Within r2SCAN, VPt2Au (P4/mmm, tetragonal) is found to have a modulus of rigidity (G) of 63.8 GPa, an elastic modulus (E) of 173 GPa, a Poisson's ratio ν of 0.35, a volumetric mass density of 17.2 g cm⁻³, a bulk modulus −V(∂P/∂V) of 195 GPa and a universal anisotropic index of 0.66.
CoNiGa2 (Fm-3m, cubic) was studied in r2SCAN, where its modulus of rigidity (G) equals 77.5 GPa, its elastic modulus (E) equals 202 GPa, its Poisson's ratio ν equals 0.30, its volumetric mass density equals 8.94 g cm⁻³, its bulk modulus −V(∂P/∂V) equals 172 GPa and its universal anisotropic index equals 0.82.
Ba10Bi4O3 (I4/mmm, tetragonal) was studied in r2SCAN+rVV10, where its modulus of rigidity (G) equals 20.7 GPa, its elastic modulus (E) equals 52.9 GPa, its Poisson's ratio ν equals 0.28, its volumetric mass density equals 6.52 g cm⁻³, its bulk modulus −V(∂P/∂V) equals 39.2 GPa and its universal anisotropic index equals 0.08.
Rb2CrF6 (Fm-3m, cubic) was studied in r2SCAN+U, where its modulus of rigidity (G) equals 6.9 GPa, its elastic modulus (E) equals 18.5 GPa, its Poisson's ratio ν equals 0.35, its volumetric mass density equals 3.66 g cm⁻³, its bulk modulus −V(∂P/∂V) equals 20.7 GPa and its universal anisotropic index equals 0.87.
CaIrAlSi2 (I-4m2, tetragonal) was studied in r2SCAN, where its modulus of rigidity (G) equals 70.3 GPa, its elastic modulus (E) equals 177 GPa, its Poisson's ratio ν equals 0.26, its volumetric mass density equals 6.22 g cm⁻³, its bulk modulus −V(∂P/∂V) equals 123 GPa and its universal anisotropic index equals 0.16.
Within r2SCAN, La2PdPt3P4 (P-4m2, tetragonal) is found to have a modulus of rigidity (G) of 61.7 GPa, an elastic modulus (E) of 162 GPa, a Poisson's ratio ν of 0.32, a volumetric mass density of 10.1 g cm⁻³, a bulk modulus −V(∂P/∂V) of 148 GPa and a universal anisotropic index of 0.10.
SrCoRhO6 (P1) was studied in r2SCAN+U, where its modulus of rigidity (G) equals 45.1 GPa, its elastic modulus (E) equals 119 GPa, its Poisson's ratio ν equals 0.32, its volumetric mass density equals 4.90 g cm⁻³, its bulk modulus −V(∂P/∂V) equals 103 GPa and its universal anisotropic index equals 0.99.
Within r2SCAN, hcp La (P6_3/mmc, hexagonal) is found to have a modulus of rigidity (G) of 6.9 GPa, an elastic modulus (E) of 19.0 GPa, a Poisson's ratio ν of 0.37, a volumetric mass density of 6.08 g cm⁻³, a bulk modulus −V(∂P/∂V) of 23.5 GPa and a universal anisotropic index of 1.0. As measured, La (dhcp, P63/mmc) has a shear modulus of 14.9 GPa, a Young's modulus of 38 GPa and a bulk modulus of 24.3 GPa. As measured, La (hcp, P63/mmc) has a density of 6.17 g/cm³. As measured, La (α, P63/mmc) has a Poisson's ratio of 0.28 (298 K).
Pd8In2Bi (P4/mmm, tetragonal) was studied in r2SCAN, where its modulus of rigidity (G) equals 47.3 GPa, its elastic modulus (E) equals 128 GPa, its Poisson's ratio ν equals 0.35, its volumetric mass density equals 11.3 g cm⁻³, its bulk modulus −V(∂P/∂V) equals 144 GPa and its universal anisotropic index equals 0.90.
Within r2SCAN+rVV10, Ca2CeThP4 (P2/m, monoclinic) is found to have a modulus of rigidity (G) of 45.8 GPa, an elastic modulus (E) of 114 GPa, a Poisson's ratio ν of 0.24, a volumetric mass density of 4.79 g cm⁻³, a bulk modulus −V(∂P/∂V) of 73.0 GPa and a universal anisotropic index of 0.45.
MnPt6In (P4/mmm) was studied in r2SCAN, where its modulus of rigidity (G) equals 71.0 GPa, its elastic modulus (E) equals 192 GPa, its Poisson's ratio ν equals 0.36, its volumetric mass density equals 17.9 g cm⁻³, its bulk modulus −V(∂P/∂V) equals 222 GPa and its universal anisotropic index equals 0.35.
Within r2SCAN, MgPd4Au3 (I4/mmm, tetragonal) is found to have a modulus of rigidity (G) of 46.2 GPa, an elastic modulus (E) of 126 GPa, a Poisson's ratio ν of 0.36, a volumetric mass density of 13.5 g cm⁻³, a bulk modulus −V(∂P/∂V) of 154 GPa and a universal anisotropic index of 1.3.
cervantite (SbO2) was studied in r2SCAN, where its modulus of rigidity (G) equals 72.6 GPa, its elastic modulus (E) equals 178 GPa, its Poisson's ratio ν equals 0.22, its volumetric mass density equals 6.53 g cm⁻³, its bulk modulus −V(∂P/∂V) equals 106 GPa and its universal anisotropic index equals 0.35. Experiment gives it a density of 6.59 g/cm³ (cervantite) and a bulk modulus of 143 GPa (α).
La2Cu3Al5 (Ibam, orthorhombic) was studied in r2SCAN, where its modulus of rigidity (G) equals 50.4 GPa, its elastic modulus (E) equals 127 GPa, its Poisson's ratio ν equals 0.26, its volumetric mass density equals 5.22 g cm⁻³, its bulk modulus −V(∂P/∂V) equals 86.8 GPa and its universal anisotropic index equals 0.49.
CaBi2 (I4_1/amd, tetragonal) was studied in r2SCAN+rVV10, where its modulus of rigidity (G) equals 19.5 GPa, its elastic modulus (E) equals 50.8 GPa, its Poisson's ratio ν equals 0.31, its volumetric mass density equals 8.30 g cm⁻³, its bulk modulus −V(∂P/∂V) equals 42.4 GPa and its universal anisotropic index equals 0.62.
Within r2SCAN, Sc2AlB2 (Cmmm) is found to have a modulus of rigidity (G) of 119 GPa, an elastic modulus (E) of 273 GPa, a Poisson's ratio ν of 0.15, a volumetric mass density of 3.41 g cm⁻³, a bulk modulus −V(∂P/∂V) of 127 GPa and a universal anisotropic index of 0.78.
Within r2SCAN, HfTiN (Pmn2_1, orthorhombic) is found to have a modulus of rigidity (G) of 115 GPa, an elastic modulus (E) of 290 GPa, a Poisson's ratio ν of 0.26, a volumetric mass density of 9.62 g cm⁻³, a bulk modulus −V(∂P/∂V) of 201 GPa and a universal anisotropic index of 1.0.
Sr2ZnGa (P2_1/m, monoclinic) was studied in r2SCAN, where its modulus of rigidity (G) equals 9.3 GPa, its elastic modulus (E) equals 25.2 GPa, its Poisson's ratio ν equals 0.36, its volumetric mass density equals 4.15 g cm⁻³, its bulk modulus −V(∂P/∂V) equals 29.0 GPa and its universal anisotropic index equals 30.
Within r2SCAN, Ti4Nb5In2 (C2/m, monoclinic) is found to have a modulus of rigidity (G) of 43.7 GPa, an elastic modulus (E) of 118 GPa, a Poisson's ratio ν of 0.35, a volumetric mass density of 7.35 g cm⁻³, a bulk modulus −V(∂P/∂V) of 133 GPa and a universal anisotropic index of 1.3.
EuSn (Cmcm, orthorhombic) was studied in r2SCAN, where its modulus of rigidity (G) equals 24.8 GPa, its elastic modulus (E) equals 61.6 GPa, its Poisson's ratio ν equals 0.24, its volumetric mass density equals 6.97 g cm⁻³, its bulk modulus −V(∂P/∂V) equals 40.0 GPa and its universal anisotropic index equals 0.80.
Within r2SCAN+rVV10, BaAg2GeSeS3 (P1) is found to have a modulus of rigidity (G) of 18.4 GPa, an elastic modulus (E) of 48.7 GPa, a Poisson's ratio ν of 0.32, a volumetric mass density of 5.18 g cm⁻³, a bulk modulus −V(∂P/∂V) of 41.8 GPa and a universal anisotropic index of 0.62.
Zn3MnF8 (Cm, monoclinic) was studied in r2SCAN+U, where its modulus of rigidity (G) equals 15.7 GPa, its elastic modulus (E) equals 43.8 GPa, its Poisson's ratio ν equals 0.40, its volumetric mass density equals 4.03 g cm⁻³, its bulk modulus −V(∂P/∂V) equals 62.5 GPa and its universal anisotropic index equals 2.7.
Ho2NiAs2 (P63/mmc) was studied in r2SCAN, where its modulus of rigidity (G) equals 55.6 GPa, its elastic modulus (E) equals 142 GPa, its Poisson's ratio ν equals 0.28, its volumetric mass density equals 8.87 g cm⁻³, its bulk modulus −V(∂P/∂V) equals 104 GPa and its universal anisotropic index equals 0.17.
Within r2SCAN, Al2Si2O7 (C2/m) is found to have a modulus of rigidity (G) of 75.9 GPa, an elastic modulus (E) of 202 GPa, a Poisson's ratio ν of 0.33, a volumetric mass density of 3.43 g cm⁻³, a bulk modulus −V(∂P/∂V) of 179 GPa and a universal anisotropic index of 2.9. Measurements on Al2Si2O7 (metakaolinite) find a density of 2.6 g/cm³ (298 K).
SrLuCuSe3 (Cmcm, orthorhombic) was studied in r2SCAN, where its modulus of rigidity (G) equals 20.4 GPa, its elastic modulus (E) equals 54.3 GPa, its Poisson's ratio ν equals 0.33, its volumetric mass density equals 6.56 g cm⁻³, its bulk modulus −V(∂P/∂V) equals 53.7 GPa and its universal anisotropic index equals 9.6.
Within r2SCAN, SrIrPdAl5 (Imm2, orthorhombic) is found to have a modulus of rigidity (G) of 44.9 GPa, an elastic modulus (E) of 113 GPa, a Poisson's ratio ν of 0.26, a volumetric mass density of 5.72 g cm⁻³, a bulk modulus −V(∂P/∂V) of 78.7 GPa and a universal anisotropic index of 0.24.
NdMg5Ni (Cmcm) was studied in r2SCAN, where its modulus of rigidity (G) equals 25.2 GPa, its elastic modulus (E) equals 64.5 GPa, its Poisson's ratio ν equals 0.28, its volumetric mass density equals 3.52 g cm⁻³, its bulk modulus −V(∂P/∂V) equals 48.3 GPa and its universal anisotropic index equals 1.7.
MnGa (C2/m, monoclinic) was studied in r2SCAN, where its modulus of rigidity (G) equals 52.1 GPa, its elastic modulus (E) equals 132 GPa, its Poisson's ratio ν equals 0.26, its volumetric mass density equals 7.24 g cm⁻³, its bulk modulus −V(∂P/∂V) equals 92.2 GPa and its universal anisotropic index equals 1.6.
ordered Mg2Sn0.75Ge0.25 (Pm-3m, cubic) was studied in r2SCAN, where its modulus of rigidity (G) equals 39.0 GPa, its elastic modulus (E) equals 92.0 GPa, its Poisson's ratio ν equals 0.18, its volumetric mass density equals 3.49 g cm⁻³, its bulk modulus −V(∂P/∂V) equals 48.1 GPa and its universal anisotropic index equals 0.02.
Sc4SiAsSe2 (P2/m, monoclinic) was studied in r2SCAN, where its modulus of rigidity (G) equals 57.3 GPa, its elastic modulus (E) equals 140 GPa, its Poisson's ratio ν equals 0.22, its volumetric mass density equals 4.45 g cm⁻³, its bulk modulus −V(∂P/∂V) equals 84.8 GPa and its universal anisotropic index equals 0.34.
Within r2SCAN, Cs2NaIrH6 (P-3m1, trigonal) is found to have a modulus of rigidity (G) of 7.4 GPa, an elastic modulus (E) of 18.4 GPa, a Poisson's ratio ν of 0.25, a volumetric mass density of 4.15 g cm⁻³, a bulk modulus −V(∂P/∂V) of 12.2 GPa and a universal anisotropic index of 3.5.
SrMg2Au4 (I4/mmm, tetragonal) was studied in r2SCAN, where its modulus of rigidity (G) equals 29.0 GPa, its elastic modulus (E) equals 77.5 GPa, its Poisson's ratio ν equals 0.34, its volumetric mass density equals 10.7 g cm⁻³, its bulk modulus −V(∂P/∂V) equals 78.4 GPa and its universal anisotropic index equals 0.53.